Simulation summary

DD-PBE0 on HSE06 geometries gives W on a lattice site in diamond cubic Si (defect charge -1, total spin 1/2, point symmetry close to D2d) a total silicon spin population of 0.18 electrons and a total tungsten spin population of 0.81 electrons.